Calculated properties

Compound & Space group & Case & Functional & Result & measured \\
\hline
Mg-Al compound MgAl$_{2}$ & Fd$\bar{3}$m, cubic & - & DFT-PBEsol & length of lattice vector a 7.629 Å & - \\
silica (SiO$_{2}$) & Ima2, orthorhombic & - & DFT-PBEsol & length of lattice vector a 9.827 Å; length of lattice vector b 8.641 Å; length of lattice vector c 5.147 Å & - \\
copper monotelluride (CuTe) & Fm$\bar{3}$m, cubic & - & DFT-PBEsol & length of lattice vector a 5.392 Å; theoretical density 8.100 g cm⁻³; average nearest-neighbour interatomic distance 2.696 Å; shortest interatomic distance d$_{min}$ 2.696 Å & CuTe (vulcanite, Pmmn): density 7.1 g/cm³ (calculated from X-ray cell) \\
gallium phosphide (GaP) & - & Ge-for-P substitution, 6.25% Ge doping & DFT-PBEsol & length of lattice vector a 5.453 Å; average of the 4 shortest interatomic distances from the doping site 2.397 Å; change in average atomic volume 0.772 % & - \\